When interstitial Cu near the a-Al2O3/a-InGaZn4O7 interface (1.8 Å deep in the amorphous Al2O3 measured from interface #1, number of O bonds 4 for charge +3 e and 4 for charge +1 e) is calculated with TASK (remark: one site in one model; not converged with the cell's size; the same calculation in HSE06 missed its lab check), the effective correlation energy U for defect charge q = +2 is 1.73 eV.
When V_Ga near the interface of pseudomorphic Al0.5Ga0.5N on GaN(0001) (4.1 Å from interface 1 toward the Al0.5Ga0.5N interior, Ga-face ((0001)) GaN abutting Al0.5Ga0.5N, 4 N neighbour shell) is calculated with TASK (remark: one site in one model; the defect moves or rebonds away from this site; not converged with the cell's size; the same calculation in HSE06 missed its lab check), the effective correlation energy U for defect charge q = +3 is 0.96 eV.
When interstitial oxygen near the SiO2/Si(111) heterointerface (0.7 Å deep in the Si from interface 1, bonds to 2 Si at charge 0 vs. 2 Si at charge -2) is calculated with HISS (remark: one site in one model; its rebonding leaves an atom further out short of a bond; the same calculation in HSE06 missed its lab check), the effective correlation energy U for defect charge q = -1 is -2.31 eV.
When a vacancy on the Si site near the interface of the HfO2/SiO2 layers on Si(001) (in Si, 1.7 Å from interface 1 (upper Si(001) face in contact with SiO2), site coordinated by 4 Si) is calculated with HSE06 (remark: one site in one model; a nearby site is lower; a lower state of another sort isn't counted; the defect moves or rebonds away from this site; includes a wider rearrangement of the stack; this method missed its lab check), the effective correlation energy U for defect charge q = +1 is 0.43 eV and the effective correlation energy U for defect charge q = 0 is 0.26 eV.
We ran HSE06 on W_Ga point defect close to the interface of amorphous Al2O3 on amorphous InGa3Zn2O8 (distance to interface 1 = 0.6 Å, in a-InGa3Zn2O8, O coordination number 4) (remark: one site in one model; includes a wider rearrangement of the stack; a lower state of another sort isn't counted; not converged with the cell's size) and found that its effective correlation energy U for defect charge q = +2 is -0.32 eV.
We ran TASK on a Ge vacancy near the interface of SiO2 on Ge(001) (7.7 Å into the Ge from interface 1, at a site bonded to 4 Ge) (remark: one site in one model; not converged with the cell's size; the same calculation in HSE06 missed its lab check) and found that its effective correlation energy U for defect charge q = 0 is 0.28 eV, its effective correlation energy U for defect charge q = -1 is 0.24 eV, its effective correlation energy U for defect charge q = -2 is 0.48 eV and its effective correlation energy U for defect charge q = -3 is 0.35 eV.
We ran r2SCAN on a vacancy on the Si site near the interface of the ZrO2/SiO2 layers on Si(001) (in Si, 7.2 Å from interface 1 (upper Si(001) face in contact with SiO2), site coordinated by 4 Si) (remark: one site in one model; a nearby site is lower; a lower state of another sort isn't counted; the defect moves or rebonds away from this site; not converged with the cell's size; the same calculation in HSE06 missed its lab check) and found that its effective correlation energy U for defect charge q = -1 is 0.21 eV.
We ran HSE06 on interstitial O near the interface of amorphous HfO2 on amorphous InGaZn4O7 (0.3 Å into the amorphous HfO2 from interface 2, bonded to 1 O at charge +2, bonded to 1 Hf + 1 In + 1 Zn at charge -2) (remark: one site in one model; includes a wider rearrangement of the stack; the defect moves or rebonds away from this site; not converged with the cell's size; this method missed its lab check) and found that its effective correlation energy U for defect charge q = -1 is -0.56 eV.